Calculated properties

orthorhombic PSiTc (space group #36) was studied in DFT (r2SCAN), where its cell volume per atom equals 14.3 A^3/atom.

Within DFT-PBEsol, cubic CdGaMg (space group #216) is found to have a cell volume per atom of 21.6 A^3/atom.

tetragonal AlGa2Mg2 (space group #139) was studied in DFT (r2SCAN), where its cell volume per atom equals 18.5 A^3/atom.

Within r2SCAN+rVV10, hexagonal CaClHO (space group #186) is found to have a cell volume per atom of 15.6 A^3/atom.

Within DFT-PBEsol, rhombohedral As2Cu2F6Ra5 (space group #166) is found to have a cell volume per atom of 23.0 A^3/atom.

Within r2SCAN+rVV10, orthorhombic Cl2NbO (space group #31) is found to have a cell volume per atom of 20.1 A^3/atom.

CaMg5Sb4 (space group I-4m2) was studied in r2SCAN+rVV10, where its cell volume per atom equals 28.6 A^3/atom.

PbInSeBr (space group R3m) was studied in r2SCAN+rVV10, where its cell volume per atom equals 31.6 A^3/atom.